Pt (Fm-3m), free-standing 4.07 nm thick (111) film, 18 atomic layers
functional: DFT (PBEsol)
geometry-optimised interlayer separation (layers 1 and 2 from the top): 2.279 Å
geometry-optimised interlayer separation (layers 2 and 3 from the top): 2.252 Å
geometry-optimised interlayer separation (layers 3 and 4 from the top): 2.254 Å

AlN(10-10), with one NH2 on each top Al and one H on each top N, after adsorbing 8.6 HF per nm², 0.93 nm² surface cell
functional: HSE06//r2SCAN+rVV10
remark: a rebuilt layer, which a real surface needn't reach
ΔE_vac vs. the unmodified surface (referenced to the potential deep in the slab): -0.18 eV

Cl-terminated m-HfO2(-111) (9.2 Cl nm⁻²), reaction Hf* + 4 Cl* + 2 Hdmae(g) → Hf vacancy + HfCl2(dmae)2(g) + 2 HCl(g) (dmae = 2-dimethylaminoethoxide) at a top Hf atom (originally bonded to 4 O and 3 Cl), 1.31 nm² surface cell
functional: RPBE//r2SCAN+rVV10
remark: r2SCAN+rVV10 missed its lab check on which materials etch; includes the strain of a crowded layer; may include a rearrangement of the surface
overall reaction energy, normalised to the number of atoms removed: -2.15 eV

the aqueous cleavage of the Si-N bond of Si(NHSiH3)2(OH)-NHSiH3 (a cluster model of silicon nitride) by acid hydrolysis with H3O⁺, 3 further explicit waters, etchant at 1 mol/L, associative path
functional: ωB97M-V/C-PCM//B3LYP-D4
remark: this method missed its lab check
ΔG of the reactant complex vs. separated reactants (25 °C): 16.9 kJ mol⁻¹
G_rel of the 1st TS (forming Si–O bond, 25 °C, zero at separated reactants): 42.9 kJ mol⁻¹
ΔG(separated reactants → intermediate adduct) at 25 °C: 34.9 kJ mol⁻¹
Gibbs free energy of TS2 (Si–N bond cleavage) relative to the separated reactants at 25 °C: 37.2 kJ mol⁻¹
Gibbs energy ΔG of the post-reactive complex relative to the reactants at infinite separation (25 °C): -37.5 kJ mol⁻¹

ZrO2/SiO2 on a (001)-oriented silicon substrate, Si atom (bonded to 4 O at 1.61 to 1.64 Å; 3.0 Å into the amorphous SiO2 from the Si/SiO2 interface at the channel's upper face) in a stack
functional: HSE06 ΔSCF
remark: atoms' shifts narrowly missed their lab check; one small model of the interface; the frozen core made Si's shifts 12% too large in test molecules; includes this model's interface dipole
Si 2p binding energy shift relative to the average inside the Si layer: 3.94 eV

hydroxylated monoclinic ZrO2(-111) with 4.5 bridging OH nm⁻², reaction O-H* + Ru(PhEt)(Et-chd) → O-Ru(PhEt)(Et-chd·H)* (Ru(PhEt)(Et-chd) = (1-ethyl-1,4-cyclohexadiene)(ethylbenzene)ruthenium), in-plane cell area 1.33 nm², pressure of the gas 10 Pa
functional: transition-state theory on ωB97M-V//r2SCAN+rVV10
remark: r2SCAN+rVV10 missed its lab check on sticking probabilities; a lower path may exist; with estimated vibrations
log10 of the rate constant from the adsorbed state in s⁻¹ at 250 °C: -1.8

4H-SiC, cobalt at the silicon position (Co_Si), ground-state configuration in each charge state
functional: HSEsol
remark: the spin is unsure; not checked against measurements
defect relaxation volume in charge state -1 at EF = E_VBM: 3.4 Å3
ΔV_rel (q = -1, EF = EC): 3.1 Å3
strain derivative of the defect formation energy, dE_f/dε, for biaxial tension in the (001) plane, q = -1, EF at the VBM: -56 meV/%
dE_f/dε for uniaxial stress ∥ [100] (ε > 0 in tension, q = -1, EF = E_VBM, min. over orientations): -28 meV/%
strain coefficient of the formation energy (tension positive) for uniaxial loading along [100] with free lateral relaxation, most positive over orientations, charge -1, Fermi level at EV: -10 meV/%

zinc-blende GaAs (F-43m), As on Ga's site, in its lowest form at each charge
functional: DD-r2SCAN
defect relaxation volume in charge state +2 at EF = E_VBM: 6.9 Å3
ΔV_rel (q = +2, EF = EC): 43.4 Å3
strain derivative of the defect formation energy, dE_f/dε, for biaxial tension in the (001) plane, q = +2, EF at the VBM: -37 meV/%
linear coefficient of E_f(ε) for uniaxial stress in the [110] direction, ε > 0 in tension, charge state +2, εF at the VBM: -18 meV/%

PSG with a 1:8 P:Si atomic ratio (modeled as Si32P4O74), one H2 molecule, lowest-energy interstitial site of one cell, centre 3.02 Å from the nearest pristine host atom, shortest contact with the host H···O 2.79 Å, static configuration
functional: r2SCAN+rVV10
remark: the glass is a bond-switching model
sum of the net Bader charges of the molecule's atoms: 0.00 e
intramolecular bond distance: 0.747 Å
largest shift in position of a host atom: 0.17 Å
glass-network distortion energy ΔE_dist: 0.00 eV

hydroxylated α-Al2O3(0001) (15.3 bridging OH/nm²), B atom (bonded to 3 Cl, and to O of the surface) of intact adsorbed BCl3, 0.73 nm⁻² coverage
functional: PBEsol ΔSCF on r2SCAN+rVV10 geometries
remark: its lab check passed, but had no case like this; a bond of the surface opens
B 1s core ionization energy (relative to the vacuum level of the surface with no adsorbate, calibrated using one experimental peak): 197.43 eV

transition state for gas-phase ligand exchange between TiBr4 and Zn(C2H5)2 to give Ti(C2H5)Br3 and Zn(C2H5)Br, on the S = 0 spin surface
functional: ωB97X-D3(BJ)
magnitude of the imaginary vibrational frequency: 59 cm-1
Ti–Zn distance for the extra bond between the two reactants: 2.78 Å
MBO(Ti–Zn) for the additional bond between reactants 1 and 2: 0.14
Br–Zn distance for the extra bond between the two reactants: 2.59 Å
MBO(Br–Zn) for the additional bond between reactants 1 and 2: 0.36
total Hirshfeld charge of the reactant 1 fragment: -0.16 e

the gas-phase dissociative ionization e⁻ + GaOCl → GaO⁺ + Cl + 2 e⁻
functional: B2GP-PLYP-D3(BJ)//ωB97X-D3(BJ)
remark: not checked against measurements
thermodynamic energy threshold E_thr at 0 K: 13.72 eV

one Bi atom on free-standing monolayer 1H-MoSe2 with one Mo vacancy
functional: r2SCAN+rVV10
remark: not checked against measurements; assumes that the spin changes freely; leaving the opening costs more
trans-sheet penetration energy barrier measured from the deepest adsorption or binding site: 2.30 eV

free-standing Hf0.5Zr0.5O2 slab (parent phase: polar orthorhombic Pca21, orientation: (111), cation layers: 4), P ∥ c, alternating Hf/Zr planes, 4 H2O(ads) per face and 1 H⁺ moved (P+ face → P− face) per 45 Å²
functional: r2SCAN+rVV10
remark: not checked against measurements
ECoN in cation layer 1 (numbered from the positive face of the polarization): 6.9
ECoN in cation layer 2 (numbered from the positive face of the polarization): 6.8
ECoN in cation layer 3 (numbered from the positive face of the polarization): 6.8
ECoN in cation layer 4 (numbered from the positive face of the polarization): 6.7

amorphous 3:1:2 indium-gallium-zinc oxide, In atom (bonded to 7 O at 2.10 to 2.64 Å), quenched, defect-free, sample ID 7
functional: r2SCAN with semicore states
remark: such values missed their lab check, which had only other elements; a learned potential made the glass
C_Q (e²qQ/h) of ¹¹⁵In: 288 MHz

Si(110)–SiO2 interface, Si atom (bonded to 1 H at 1.70 Å and 4 Si at 2.33 to 2.54 Å; bonded to the added H; 6.8 Å into the Si from the interface) at interstitial H (charge -1; 8.2 Å into the Si from the interface) in a stack
functional: r2SCAN ΔSCF on HSE06 geometries
remark: atoms' shifts narrowly missed their lab check; one small model of the interface; the frozen core made Si's shifts 12% too large in test molecules
Si 2p XPS chemical shift from the mean binding energy inside the defect-free silicon: -0.46 eV